With r2SCAN+rVV10, we obtain for a Ti atom (in C9H21O3Ti; bonded to 3 O, and to 2 O of the surface) of the adsorbed product of the step Ti(OiPr)4 → Ti(OiPr)3* + OiPr* on clean (101) face of TiO2 in the anatase structure (coverage 0.86 per nm²) (remark: the product may have lower forms) a min. Ti-O bond distance of 1.77 Å, a longest Ti–O bond length of 1.93 Å, a min. Ti-O bond length (to surface) of 1.84 Å, a length of the longest bond from titanium to surface oxygen of 2.12 Å and a height z (z = 0 at the top heavy atom of the adsorbate-free surface) of 1.2 Å.
With transition-state theory on HSE06-D3(BJ)//r2SCAN+rVV10, we obtain for the etch step (*Ge)GeH(OH)2 + HCl(g) → *GeH + GeHCl(OH)2(g) (HCl breaking the last Ge-Ge back bond) on (111) surface of germanium with every outermost atom terminated by a single hydrogen atom (1.25 nm² cell) (remark: r2SCAN+rVV10 missed its lab check on barriers) a log10 of the elementary-step rate per free surface site in s⁻¹ from the gas at p = 1 Torr and T = 25 °C of -17.1, a log10 of the elementary-step rate per free surface site in s⁻¹ from the gas at p = 1 Torr and T = 250 °C of -8.8, a log10 of the elementary-step rate per free surface site in s⁻¹ from the gas at p = 1 Torr and T = 600 °C of -4.3, a log10 k (k in s⁻¹, reaction from the adsorbed state, 25 °C) of -13.3, a log10 k (k in s⁻¹, reaction from the adsorbed state, 250 °C) of -2.4 and a log10 k (k in s⁻¹, reaction from the adsorbed state, 600 °C) of 3.4.
With hybrid DFT (HSE06), we obtain for W on C's site in C (space group Fd-3m) (net spin 0 μB at charge +2 and 1 μB at charge +1) (remark: such barriers missed their lab check, and real ones can be far lower) a classical hole capture barrier at charge +1 from the configuration coordinate diagram of 0.35 eV and a ΔEb for h⁺ capture (Marcus), initial charge state +1 of 0.06 eV.
With DD-PBE0 on HSE06 geometries, we obtain for a complex of Hf-site W and Hf-site Ga in HfZrO4 (space group Pc) (polar orthorhombic phase, Hf and Zr in alternate (001) planes, charge -1, spin 1, about C1 symmetry, nucleus: Zr with 7 O at 2.08 to 2.29 Å, 3.38 Å from the atom with the most spin) (remark: not checked against measurements) an e²qQ/h (⁹¹Zr) of 26.9 MHz.